crystal & system & functional & remark & result \\
\hline
one extra H2O molecule (intact or dissociated into two OH groups) in amorphous In-Ga-Zn-O (In:Ga:Zn = 2:1:3) & at a site beside a void where it rests at charge 0 as two hydroxyls, with O bonded to Zn at 2.03 Å, Zn at 2.23 Å, In at 2.27 Å, and O bonded to Ga at 1.89 Å, Zn at 1.99 Å, Zn at 2.20 Å & DD-PBE0 & a learned potential made the glass; not checked against measurements, and a related check on crystals missed; one site in one model; includes a lasting rearrangement of the glass & energy as two hydroxyls less that as the whole molecule -1.74 eV \\
a Si dangling bond (backed by three Si) near the interface of Al2O3 on Si(001) & 0.9 Å into the Si from interface 1, the upper (001) face of Si against Al2O3, total charge 0, reaction: Si-H + H′2 → Si-H′ + HH′ & r2SCAN+rVV10 & one path at one site in one model; the same calculation in HSE06 missed its lab check & reaction energy (final less initial state) 0.00 eV \\
a-SiO₂ (4.1 OH/nm²) & reaction MoOF4 → MoOF3* + F* at a full inhibitor layer of (dimethylamino)trimethylsilane (bound by SiMe3(NMe2) + H* → SiC3H9* + C2H7N; 2.8 per nm²), simulation cell cross-section 1.45 nm² & r2SCAN+rVV10 & an unconfirmed saddle; one patch of a glass that a learned potential made; the slab has a lower form & Bader charge of the reacting Si atom at the transition state 3.34 e; Bader charge of the reacting O atom at the transition state -1.37 e; Bader charge of the reacting Mo atom at the transition state 3.01 e; Bader charge of the reacting F atom at the transition state -0.71 e \\
Al in place of Hf paired with a vacancy of O at the 180° domain wall on (010) in polar orthorhombic (Pca21) Hf0.5Zr0.5O2 & with the tetragonal pattern reversed and the polar layers in register, which is locally Pbca, cations ordered in planes that alternate along c, charge +1, defect at (0, 0, 0) and (0.25, -0.25, 0.25) of the non-polar parent's cell, 3-fold O site, one defect per 53 Å² of wall, wall moving with oxygen crossing the cation plane & LDA on r2SCAN+rVV10 geometries & not checked against measurements; a lower path may be missing; uncorrected for its images' field, which can attract the wall & barrier for the wall to step through the defect (easier direction) 0.819 eV; barrier for the wall to step through the defect (harder direction) 0.973 eV; highest overall climb for the wall to pass the defect (easier direction) 1.015 eV; highest overall climb for the wall to pass the defect (harder direction) 1.016 eV \\
amorphous phase of In-Ga-Zn-O with 1:1:2 cation stoichiometry & O atom (bonded to 2 In and 2 Zn at 2.12 to 2.17 Å), defect-free, melt-quenched sample 2 & HSE06 on r2SCAN geometries & such values missed their lab check; a learned potential made the glass & quadrupole coupling C_Q of ¹⁷O 4.03 MHz \\
regular Al-O bond near the a-Al₂O₃/a-InGaZnO₄ interface & 0.1 Å into the amorphous InGaZnO4 from interface 1, total charge 0, reaction: Al-O + H2 → Al-H + H-O & HSE06 & one path at one site in one model; the bonds that change differ from those named; not checked against measurements & energy of the initial state relative to the neutral site alone and H2 in the gas 0.60 eV; energy of the final state relative to the neutral site alone and H2 in the gas 2.19 eV \\
RuHF₄* on Ru(0001) & - & rev-vdW-DF2 & - & shortest bond from adsorbate Ru to surface Ru 2.44 Å; shortest bond from adsorbate F to surface Ru 2.10 Å; shortest bond from adsorbate H to surface Ru 1.86 Å; longest Ru-F bond length within the adsorbate 2.13 Å; Ru-H bond length within the adsorbate 1.70 Å \\
a-HfO₂ (6.7 OH/nm²) & reaction PH3 → PH2* + H* (with the H going to the surface's O), simulation cell cross-section 1.19 nm² & ωB97M-V//r2SCAN+rVV10 & r2SCAN+rVV10 missed its lab check on barriers; one patch of a glass that a learned potential made; other bonds change too & activation barrier (from the adsorbed state) 1.08 eV; transition-state energy (relative to the separated reactants) 0.47 eV \\
gas-phase reaction Hf(vinyl)4 → HfH(vinyl)3 + C2H2 & - & transition-state theory on ωB97M(2)//ωB97M-V & not checked against measurements; the saddle lies below the separated products & log10 of the high-pressure rate constant in s⁻¹ (200 °C) -5.9; log10 of the high-pressure rate constant in s⁻¹ (300 °C) -2.6; log10 of the high-pressure rate constant in s⁻¹ (400 °C) -0.2 \\
reaction BrF₃(g) + e⁻ → BrF₂⁻(g) + F(g) & - & CCSD(T)//ωB97X-D3(BJ) & not checked against measurements & thermochemical threshold energy at 0 K -2.20 eV \\
aqueous conversion of [Ru(C6H6O7)(H2O)4]⁺ (octahedral, doublet, ligand bound by 1 alcohol O and 1 carboxyl O, protonated at carboxyl O ×2) to [Ru(C6H6O7)(H2O)3]⁺ (octahedral, doublet, ligand bound by 1 alcohol O and 2 carboxyl O, protonated at carboxyl O ×2) & balanced by liquid water; ligand, in any protonation state: citrate & ωB97M-V/SMD//B3LYP-D4 with no outer waters & not checked against measurements & standard Gibbs energy change at 25 °C -9.6 kJ/mol \\
amorphous In-Ga-Zn oxide (In:Ga:Zn = 3:1:1) & O atom (bonded to 1 In and 2 Ga; 3.75 Å from the defect) at an O vacancy holding one H (charge +1; as H on metal; the missing O was bonded to 2 In and 1 Zn; nearest metals In at 1.8 Å, Zn at 1.9 Å, In at 2.1 Å, In at 3.3 Å and Zn at 3.4 Å) & r2SCAN & not checked against measurements; a learned potential made the glass; includes a lasting rearrangement of the glass; without the cell's charged background, about 0.2 eV higher per unit of positive charge; with the core hole its sign may differ & initial-state O 1s binding-energy shift (relative to its element's mean in the defect-free film) -0.36 eV; initial-state O 1s binding-energy shift (relative to the same atom without the defect) -0.09 eV \\